DFT results

| Compound | System | Functional | Remark | Result |
|---|---|---|---|---|
| short-circuited TiN(111)/Al0.67Sc0.33N(0001)/TiN(111) capacitor with a wurtzite film and Ti-terminated electrodes | 8 cation planes thick, ordered alloy with zigzag chains of the rarer cation, rock-salt TiN strained to fit the film, abrupt single-domain model, with 1 N removed and 1 O added for each outermost cation at its top interface | RPBE on r2SCAN+rVV10 geometries | not checked against measurements; the electrode is strained by up to 5.6%; a band edge is near the Fermi level in r2SCAN+rVV10, so carriers may spill into the film | difference between the polarities in the two interfaces' mean electron barrier (polarized up minus down) -1.07 eV |
| a shorted capacitor of polar (Pca21) Hf0.5Zr0.5O2 (001) between Ti-ended TiN(111) electrodes | 8 cation planes thick, ordered alloy, rock-salt TiN strained to fit the film, abrupt single-domain model, polarization counted from cubic fluorite, with W in place of the metal of the electrode's first plane at its top interface | PBEsol on r2SCAN+rVV10 geometries | not checked against measurements | difference between the polarities in the two interfaces' mean electron barrier (polarized up minus down) 0.38 eV; energy difference between the polarities (polarized up minus down) -1.29 J/m² |
| a shorted capacitor of polar (Pca21) Hf0.5Zr0.5O2 (111) between Ru(0001) electrodes | 6 cation planes thick, ordered alloy, hcp Ru strained to fit the film, abrupt single-domain model, polarization counted from cubic fluorite, with Al in place of the metal of the electrode's first plane at its top interface | r2SCAN+rVV10 | not checked against measurements | difference between the polarities in the two interfaces' mean electron barrier (polarized up minus down) -0.05 eV; energy difference between the polarities (polarized up minus down) 0.27 J/m²; voltage on the top electrode that makes both polarities equally stable (to first order) -0.38 V |
| zero-bias junction of FE Hf0.5Zr0.5O2(001) (Pca2_1) with Ta-terminated TaN(111) on both sides | 8 cation planes thick, ordered alloy, rock-salt TaN strained to fit the film, abrupt single-domain model, polarization counted from cubic fluorite, with 1/2 O removed and 1/2 N added for each outermost cation at its top interface | RPBE on r2SCAN+rVV10 geometries | not checked against measurements; an electrode reconstructed; a band edge is near the Fermi level in r2SCAN+rVV10, so carriers may spill into the film; electrons in the film probably pin an interface's barrier | difference between the polarities in the two interfaces' mean electron barrier (polarized up minus down) -0.95 eV |